Task: estimate the ωB97M-V/SMD//B3LYP-D4 result for the aqueous oxidation of the Si-H bond of SiH3-H by peracetic acid with HF (3 further explicit waters, etchant at 1 mol/L, its parts already together, one-step oxidation) (remark: this method missed its lab check).
Answer: ΔG‡ at 25 °C (maximum rise in G from the reactants or any prior minimum) 139.7 kJ/mol and log10 of the per-bond transition state theory rate in s⁻¹ at 25 °C with 1 M preformed etchant complex -11.7

Q: What does r2SCAN-D4//ωB97X-D3(BJ) give for SiF(OCH$_{3}$)$_{3}$ + HF → SiF$_{2}$(OCH$_{3}$)$_{2}$ + CH$_{3}$OH (gas-phase protonolysis)?
A: The enthalpy of reaction at 298 K is -36.8 kJ/mol.

Task: estimate the DFT-r2SCAN result for a vacant O site near the interface of SiO$_{2}$ on the (110) surface of Si$_{0.75}$Ge$_{0.25}$ strained to Si (site with bonds to 2 Si in the amorphous SiO$_{2}$ layer, 4.3 Å from interface 1, E$_{F}$ at the top of the Si$_{0.75}$Ge$_{0.25}$ valence band, with respect to O$_{2}$ molecules) (remark: one site in one model; not checked against measurements).
Answer: formation energy of the defect with charge q = +2 9.36 eV, formation energy of the defect with charge q = +1 8.49 eV and formation energy of the defect with charge q = 0 5.59 eV

Task: estimate the transition-state theory with Eckart tunneling on CCSD(T)//ωB97X-D3(BJ) result for SiClF$_{2}$CH$_{3}$ + HF → SiClF$_{3}$ + CH$_{4}$ (gas-phase protonolysis) (remark: the same calculation in ωB97M-V missed its lab check on rates).
Answer: log10 of the high-pressure-limit rate constant (cm³ molecule⁻¹ s⁻¹) at 100 °C -36.6, log10 of the high-pressure-limit rate constant (cm³ molecule⁻¹ s⁻¹) at 200 °C -31.7, log10 of the high-pressure-limit rate constant (cm³ molecule⁻¹ s⁻¹) at 300 °C -28.6 and log10 of the high-pressure-limit rate constant (cm³ molecule⁻¹ s⁻¹) at 400 °C -26.3

Task: estimate the r2SCAN molecular dynamics result for one impact of a neutral 25 eV Ne atom on clean Mo(110) (at normal incidence, lateral offsets 0.87 Å from Mo at the top and 0.84 Å from Mo 2.1 Å down from the top, surface at 0 K) (remark: not checked against measurements; one trajectory, not a mean).
Answer: no. of slab bonds still broken at the end 0.00

Task: estimate the DFT-r2SCAN result for Bi_Zr substitutional defect in amorphous Ru$_{50}$Zr$_{50}$ (unweighted average over sites) (remark: this method missed its lab check; a learned potential made the glass; only 1 site gave a value; sites were chosen for an easy hop of the host's atom).
Answer: difference in vacancy-mediated diffusion activation energy from Zr self-diffusion, taken as barrier difference less vacancy binding energy -0.45 eV

Q: What does PBEsol + non-self-consistent spin-orbit coupling on rescaled r2SCAN geometries give for an unsupported (100) film with a thickness of 0.73 nm, made of AlPt in P2$_{1}$3 (6 atomic planes, top and bottom Al/Pt-terminated and truncated 0.92 Å above the next Al/Pt plane, ordered H adatoms on the top face at a coverage of 4.2 nm⁻², 300 K, in-plane transport along the less conducting <100> axis) (remark: not checked against measurements)?
A: The width-normalised ballistic conductance for a chemical potential shift of -0.2 eV is 3.17 G₀/nm, the width-normalised ballistic conductance for a chemical potential shift of -0.1 eV is 2.76 G₀/nm, the width-normalised ballistic conductance for a chemical potential shift of +0.1 eV is 3.91 G₀/nm and the width-normalised ballistic conductance for a chemical potential shift of +0.2 eV is 4.38 G₀/nm.

Task: estimate the optB86b-vdW on r2SCAN geometries result for Au diffusing by the vacancy mechanism in TiSi in Pnma (substituting for Ti, with an Ti vacancy partner, cell setting b < c < a) (remark: not checked against measurements; activation energies built on it missed their lab check).
Answer: E$_{m}$ along [010] 3.20 eV, upper bound on the migration barrier for three-dimensional diffusion 3.68 eV and highest saddle-point energy for solute jumps, relative to the most stable solute–vacancy pair 0.79 eV

Task: estimate the PBE0-D3(BJ)/SMD//B3LYP-D4 result for F⁻-assisted hydrolysis of the Si–O bond in Si(OSiH$_{3}$)$_{2}$F-OSiH$_{3}$ (SiO$_{2}$ cluster model) in aqueous solution (associative attack at 1 molar etchant, with 3 more water molecules included explicitly) (remark: this method missed its lab check).
Answer: Gibbs free energy of the fourth intermediate (adduct) relative to the separated reactants at 25 °C 44.5 kJ/mol and G$_{rel}$ of the 4th TS (Si–O bond-breaking step, 25 °C, separated reactants as reference) 51.4 kJ/mol

Q: What does r2SCAN ΔSCF give for a missing O atom complexed with an Y dopant on a Zr site ($\mathrm{V_{O}}$–$\mathrm{Y_{Zr}}$) in monoclinic ZrO$_{2}$ in P2$_{1}$/c (charge +1, on the O site with 3 Zr at 2.05 to 2.16 Å, atom: Zr with 6 O at 2.04 to 2.16 Å, 2.3 Å from the defect) (remark: such values missed their lab check, which had only other elements)?
A: The E$_{B}$(Zr 3d) − E$_{B}$(Zr 3d, perfect crystal) is 0.34 eV, the Zr 3d BE shift due to initial-state effects, relative to the perfect lattice is 0.32 eV and the final-state contribution to the Zr 3d core-level shift relative to the perfect crystal is 0.02 eV.

Task: estimate the PBEsol ΔSCF on HSE06 geometries result for an O atom (bonded to 4 Hf at 2.11 to 2.69 Å; 2.5 Å from the defect's centre; 2.7 Å into the amorphous HfO2 from the interface) at interstitial O (charge 0; 1.8 Å into the amorphous HfO2 from the interface) in a stack of a-HfO$_{2}$/a-SiO$_{2}$ stack (remark: atoms' shifts narrowly missed their lab check; one small model of the interface; includes a wider rearrangement of the stack; atoms move off their sites).
Answer: defect-induced shift in the O 1s binding energy of the same atom 0.21 eV, ΔE$_{B}$^initial(O 1s) vs. the same atom without the defect 0.18 eV and ΔE$_{B}$^final(O 1s), screening term only, vs. the same atom without the defect 0.03 eV

Task: estimate the ωB97M-V/SMD//B3LYP-D4 result for third intermediate, HF(aq) cleavage of Si-N in SiF$_{3}$-N(SiH$_{3}$)$_{2}$ (Si₃N₄ cluster) (1 further explicit water, etchant at 1 mol/L, associative path; at this point: adduct).
Answer: Wiberg bond index of the Si–N bond to the leaving group 0.43, central Si atomic charge (IAO) 1.98 e, IAO partial charge of the leaving nitrogen atom -1.09 e and Wiberg index of the Si–O bond just formed 0.36

Q: What does rev-vdW-DF2//r2SCAN+rVV10 give for Ge(100)-(2×1), with one H on each dimer atom, after replacing 4.7 H per nm² by Cl (1.28 nm² cell) (remark: r2SCAN+rVV10 missed its lab check on level shifts)?
A: The vacuum potential energy step change from the unmodified surface, relative to the deep-slab potential is 1.26 eV.

Q: What does rev-vdW-DF2 give for the reaction Ru(CH2CHCHCH2)(PhEt)* + O* → Ru(CH2CHCHCH2)* + cyclo[C(CH2CH3)(O)CHCHCHCHCH]* on Ru(0001) (PhEt: ethylbenzene) (remark: the saddle is only one stage's, and another may be higher; a lower path, on which other bonds change too, may exist; the barrier may be far too high, as the path may not begin at the reactant's lowest pose; the path may not begin at the reactant's pose; DFT didn't follow the whole path)?
A: The Ru-C separation at the saddle point for the dissociating bond is 2.16 Å, the C···O distance in the TS geometry (bond making) is 1.86 Å, the rigid-slab imaginary frequency at the first-order saddle point, given as a positive number is 420 cm^-1, the net Bader charge on the adsorbate in the activated complex is -0.80 e and the ZPE correction to the forward barrier is 0.04 eV.

Q: What does DD-RSH-CAM give for a Pd interstitial ($\mathrm{Pd_{i}}$) in zircon (ZrSiO$_{4}$) (remark: a further charge may be stable; a lower state may be missing; this method missed its lab check)?
A: The most positive stable charge state is 4 e.

Task: estimate the PBEsol on r2SCAN geometries result for amorphous Ta$_{4}$N$_{5}$ with one added Be atom (starting positions at the largest voids, after relaxation, mean over sites) (remark: the same calculation in r2SCAN missed its lab check; a learned potential made the glass; single hops understate the barrier to diffusion).
Answer: activation energy of the lowest-barrier elementary jump 1.05 eV

Q: What does r2SCAN+rVV10 give for a gain peak (mostly the O-H stretch of hydrogen-bonded OH bonded to Si) in the infrared difference spectrum (after less before, reacting groups only, field normal to the surface, 20 cm-1 line width) of the step O-SiMe3* + ZrCl4 → O-ZrCl3* + SiMe3Cl (earlier: SiMe3(NMe2) binds at O-H and loses NMe2 as HNMe2) on (101) surface of α-cristobalite SiO$_{2}$ with 4.9 Q³ silanols/nm² (A$_{cell}$ = 1.6 nm²) (remark: such values missed their lab check in r2SCAN+rVV10; the product may have lower forms)?
A: The harmonic normal-mode frequency is 3623 cm^-1.

Q: What does r2SCAN+rVV10 give for a C atom (bonded to H, 2 C and Mg; one of 4 alike) of intact adsorbed MgCp2 on clean (10$\bar{1}$0)-oriented GaN surface (coverage 1.01 × 10¹⁴ cm⁻²) (remark: partly dissociated, with a bond stretched by over 18%)?
A: The C–H bond length is 1.09 Å, the minimum C–C bond length is 1.40 Å, the longest C-C bond distance is 1.43 Å, the C–Mg bond length is 2.34 Å and the height h above the top non-H atom of the adsorbate-free slab is 3.0 Å.

Q: What does DFT-HSE06 give for C on O's site next to Zr on Hf's site in monoclinic HfO2 in P21/c (charge +1, spin 1/2, on the O site with 3 Hf at a mean 2.08 Å, about C1 symmetry, nucleus: O with 3 Hf at 2.04 to 2.10 Å, 2.75 Å from the atom with the most spin)?
A: The principal component of A(¹⁷O) with the smallest absolute value is -6.89 MHz, the ¹⁷O HFC principal value A$_{ii}$ (second largest in magnitude) is -6.97 MHz, the ¹⁷O HFC principal value A$_{ii}$ (greatest in magnitude) is -20.2 MHz and the core contribution to the ¹⁷O Fermi contact term is 3.42 MHz.

Task: estimate the DFT-r2SCAN result for palladium grain-boundary diffusion along the CSL Σ5 (310)[001] symmetric tilt boundary in face-centred cubic copper (remark: this method missed its lab check).
Answer: vacancy-mediated migration barrier of substitutional Pd on Cu sites along [001], as an Pd–vacancy pair 0.98 eV, vacancy-mediated migration barrier of substitutional Pd on Cu sites along [1$\bar{3}$0], as an Pd–vacancy pair 1.17 eV, energy barrier for Pd interstitial or interstitialcy migration along [001] 1.13 eV and energy barrier for Pd interstitial or interstitialcy migration along [1$\bar{3}$0] 1.24 eV

Task: estimate the r2SCAN+rVV10 result for the reaction PH2C(CH3)3(g) → PHC(CH3)3* + H* (dissociative adsorption) at two atoms of one trimer (bare As and bare As) on bare GaAs(111)B surface in its (2×2) phase (lateral cell area of 1.66 nm²).
Answer: TS distance between the P and As atoms that become bonded 2.67 Å, TS distance between the H and As atoms that become bonded 1.56 Å, R(P-H) in the transition-state geometry, bond broken 2.41 Å and lower bound on the size of the imaginary frequency along the reaction coordinate at the TS 460 cm^-1

Q: What does DFT-PBEsol give for K interstitial migration in cubic Sc$_{2}$O$_{3}$ in Ia$\bar{3}$ (path: the lowest for long-range travel, charge +1) (remark: a rival form or path lies close; not checked against measurements)?
A: The migration volume ΔV$_{m}$ = ∂E$_{m}$/∂P is 5.4 Å^3, the strain derivative of the migration barrier for biaxial strain in the (001) plane (tensile positive), minimum over orientations is -167 meV/%, the biaxial strain sensitivity of the activation energy for migration, (001) plane, tension positive, signed maximum over orientations is 15 meV/%, the (∂E$_{m}$/∂ε)_min over orientations, uniaxial stress along [110], tension positive is -89 meV/% and the (∂E$_{m}$/∂ε)_max over orientations, uniaxial stress along [110], tension positive is 34 meV/%.

Task: estimate the r2SCAN+rVV10 result for the etch step (*N)2(*NH)SiF + HCl(g) → (*N)(*NH)SiClF + *NH (HCl breaking the Si-N back bond (to *N)) on β-Si$_{3}$N$_{4}$(0001) with F and NH coverages of 6.0 and 6.0 nm⁻² (1.50 nm² slab model) (remark: this method missed its lab check on barriers; a higher saddle may lie on the way; the saddle covers only a later part of the step; the saddle covers only part of the step).
Answer: reverse barrier height 0.06 eV

Q: What does DFT-r2SCAN give for a N interstitial complexed with a N dopant on a C site ($\mathrm{N_{i}}$–$\mathrm{N_{C}}$) in 4H-SiC (4H polytype, charge +1, Cs symmetry, local vibrational mode: the 3rd highest of 5, mostly of atoms other than the defect's N and N)?
A: The mode frequency (harmonic) is 1034 cm^-1 and the wavenumber ν̃ in the harmonic approximation (C-13 rather than C-12 at a site 1.39 Å away from the defect's N) is 1003 cm^-1.

Q: What does DFT-HSE06 give for Ca on Al's site next to Cl on O's site in alpha-Al2O3 in R-3c (charge +1, spin 1/2, about C1 symmetry)?
A: The net unpaired spin on all aluminum atoms combined is -0.01 electrons, the net unpaired spin on all calcium atoms combined is 0.02 electrons, the net unpaired spin on all chlorine atoms combined is 0.00 electrons and the net unpaired spin on all oxygen atoms combined is 1.00 electrons.

Q: What does LAK on r2SCAN geometries give for an O atom (bonded to 2 In and 1 Zn; 2.84 Å from the defect) at interstitial H (charge +1; as a hydroxyl; nearest metals In at 2.6 Å, In at 2.6 Å, In at 2.6 Å, In at 2.8 Å and In at 3.4 Å) in amorphous indium-zinc oxide (5:1 In:Zn) (remark: such values missed their lab check; a learned potential made the glass)?
A: The ¹⁷O quadrupole coupling C_Q (eQV_zz/h) is 4.65 MHz.

Q: What does LAK with a full core hole on r2SCAN geometries give for an O atom (neighbours Ga at 1.85 Å (which has 4 O), In at 2.02 Å (5 O), In at 2.09 Å (5 O)) in non-crystalline In–Ga–Zn oxide with [In]:[Ga]:[Zn] = 4:1:1 (defect-free melt-quenched model 6, after rearrangement to a lower-energy configuration, 1 eV broadening, energies calibrated against the measured peak of ZnO) (remark: such values missed their lab check; a learned potential made the glass)?
A: The onset energy of the oxygen K-edge NEXAFS spectrum at the 0.25 Mb level is 531.86 eV, the O K-edge absorption centroid position in the 528–548 eV window is 538.55 eV, the O K-edge XANES peak energy (peak 1 of 3) is 534.4 eV, the energy of the 2nd of 3 peaks in the O K-edge XANES is 537.2 eV and the energy of the 3rd of 3 peaks in the O K-edge XAS spectrum is 545.6 eV.

Q: What does HSE06 on r2SCAN geometries give for an O atom (bonded to 3 In and 1 Zn; 2.85 Å from the defect) at interstitial H (charge -1; as a hydroxyl; nearest metals Zn at 2.5 Å, In at 2.6 Å, In at 2.6 Å, Zn at 2.7 Å and In at 2.9 Å) in amorphous indium-zinc oxide (2:1 In:Zn) (remark: such values missed their lab check; a learned potential made the glass; it may ionize in a larger cell; metals trap two of the electrons, and in HSE06 such forms are almost never as stable as charge +1; includes a lasting rearrangement of the glass)?
A: The ¹⁷O quadrupole coupling C_Q (eQV_zz/h) is -3.02 MHz.

Task: estimate the DFT-HSE06 result for an O vacancy with added F near the interface of amorphous SiO2 on amorphous InGaZnO4 (1.2 Å into the amorphous InGaZnO4 from interface 2) (remark: one site in one model; includes a wider rearrangement of the stack; a lower structure may be missing; not checked against measurements).
Answer: binding energy (positive if bound) relative to interstitial F 5.1 Å into the amorphous InGaZnO$_{4}$, Fermi level at the VBM of amorphous InGaZnO$_{4}$ 2.47 eV and fluorine binding energy with respect to interstitial F 5.1 Å into amorphous InGaZnO$_{4}$ (positive = bound), Fermi level in the middle of the amorphous InGaZnO$_{4}$ band gap 2.47 eV

Q: What does DFT-r2SCAN give for scandium-doped Hf$_{0.5}$Zr$_{0.5}$O$_{2}$ in the polar Pca2_1 phase, Sc on 12.5% of cation sites with compensating V_O on 3.12% of O sites ((001) film, 0% biaxial strain, Hf$_{14}$Zr$_{14}$Sc$_{4}$O$_{62}$ SQS cell, homogeneous polarization switching with polar and spacer layers interchanged) (remark: the same calculation in r2SCAN+rVV10 missed its lab check; real films switch at far lower fields)?
A: The intrinsic coercive field for forward switching, from the steepest slope of the energy path is 6.6 MV/cm and the E$_{c}$ (intrinsic, max. path slope, backward) is 4.7 MV/cm.

Task: estimate the optB88-vdW//rev-vdW-DF2 result for the reaction Rh(acac)(cod)* → Rh(cyclo[CH2CH2CHCHCH2CHCHCH])(acac)* + H* on Rh(111) precovered with 5.1 O per nm² (1.57 nm² cell, acac: acetylacetonate, cod: 1,5-cyclooctadiene) (remark: the same calculation in rev-vdW-DF2 missed its lab check on clean surfaces' barriers; any barrier to entering the layer is left out).
Answer: apparent activation energy relative to the gas-phase reactant -0.90 eV

Task: estimate the HSE06 on r2SCAN geometries result for a Ga atom (bonded to 4 O; 3.48 Å from the defect) at an O vacancy holding two H (charge 0; as two H on metals; the missing O was bonded to 2 Ga and 1 Zn; nearest metals Ga at 1.7 Å, Ga at 2.0 Å, Zn at 2.4 Å, Zn at 3.0 Å and Zn at 3.3 Å) in amorphous gallium-zinc oxide (1:1 Ga:Zn) (remark: such values missed their lab check; a learned potential made the glass).
Answer: ⁷¹Ga QCC (C_Q) 17.0 MHz